DFT results

Q: What does vdW-DF3-opt2 give for InAl2NAs2 (space group P3m1)?
A: The bulk modulus is 78 GPa.

Task: estimate the MACE-MPA-0 (machine-learned potential) result for LaYCdZn (space group P4mm).
Answer: bulk modulus 47 GPa

Q: What does GGA-PBEsol give for AgNi3Mn2 (space group #123)?
A: The bulk modulus is 170 GPa.

Q: What does GGA-PBEsol give for Ge2SO3 (space group #4)?
A: The bulk modulus is 23 GPa.

Task: estimate the GGA-PBEsol result for AuCu3I4 (space group #215).
Answer: bulk modulus 48 GPa

Task: estimate the GGA-PBEsol result for CuAu-type copper indium telluride.
Answer: bulk modulus 51 GPa
In experiments on CuInTe2 (chalcopyrite, I-42d), the bulk modulus is 45.4 GPa.

Task: estimate the GGA-PBEsol result for CdMg2TeSe2 (space group #4).
Answer: bulk modulus 45 GPa

Q: What does PET-OMat-S (machine-learned potential) give for Au2V5Zr (space group #115)?
A: The bulk modulus is 154 GPa.

Q: What does MACE-MPA-0+D3(BJ) (machine-learned potential) give for Ga2AgS3I (space group #8)?
A: The bulk modulus is 43 GPa.

Task: estimate the PET-OMAD-S (machine-learned potential) result for Cu3Li5 (space group #123).
Answer: bulk modulus 35 GPa

Q: What does PET-MAD-S 1.6 (machine-learned potential) give for HgSn2Pb2Se5 (space group #8)?
A: The bulk modulus is 34 GPa.

Task: estimate the HSE06 hybrid DFT result for W2NbB6 (space group #166).
Answer: bulk modulus 325 GPa

Q: What does PET-MAD-S 1.6 (machine-learned potential) give for Sn3Si4 (space group #166)?
A: The bulk modulus is 61 GPa.

Task: estimate the GGA-PBEsol result for rhodium monoboride (RhB) (space group #187).
Answer: bulk modulus 293 GPa

Q: What does GGA-PBEsol give for InCsTe2 (space group #119)?
A: The bulk modulus is 23 GPa.

Q: What does PET-MAD-S 1.6+D3(BJ) (machine-learned potential) give for RhRbO2 (space group #166)?
A: The bulk modulus is 133 GPa.

Task: estimate the GGA-PBEsol result for Pd3Pt3Ge2Si (space group #38).
Answer: bulk modulus 206 GPa

Task: estimate the PET-OMAD-S (machine-learned potential) result for PbCa2Se3 (space group #164).
Answer: bulk modulus 48 GPa

Q: What does PET-OMAD-S (machine-learned potential) give for CuTi3 (space group #123)?
A: The bulk modulus is 112 GPa.

Q: What does SevenNet-l3i5+D3(BJ) (machine-learned potential) give for Sc3SbSe2Te4 (space group #160)?
A: The bulk modulus is 39 GPa.

Task: estimate the rigid-ion Morse (force field) result for SnSr6O8 (space group #225).
Answer: bulk modulus 72 GPa

Q: What does GGA-PBEsol give for gallium niobate (GaNbO4) (space group #82) (remark: doubtful)?
A: The bulk modulus is 49 GPa.

Q: What does PET-MAD-S 1.6 (machine-learned potential) give for Be4CdS4Se (space group #160)?
A: The bulk modulus is 79 GPa.

Q: What does GGA-PBEsol give for B3N2P (space group Imm2)?
A: The bulk modulus is 271 GPa.

Q: What does PET-MAD-S 1.6 (machine-learned potential) give for In6P3As2Sb (space group #25)?
A: The bulk modulus is 58 GPa.

Task: estimate the PET-OMat-S (machine-learned potential) result for CoMo2 (space group #140).
Answer: bulk modulus 243 GPa

Task: estimate the PET-OMat-S+D3(BJ) (machine-learned potential) result for In2Ga3AsBi4 (space group #160).
Answer: bulk modulus 40 GPa

Q: What does PET-OMAD-S (machine-learned potential) give for Ag2CaSiS3Se (space group #1)?
A: The bulk modulus is 46 GPa.

Q: What does GGA-PBEsol give for Ga2Ta3Zr (space group #42)?
A: The bulk modulus is 179 GPa.

Q: What does r2SCAN meta-GGA give for ZnCoBa2N (space group #123)?
A: The bulk modulus is 58 GPa.

Task: estimate the GGA-PBEsol result for Sc2SeP (space group #194).
Answer: bulk modulus 98 GPa

Q: What does HSE06 hybrid DFT give for MoTa3C4 (space group #47)?
A: The bulk modulus is 354 GPa.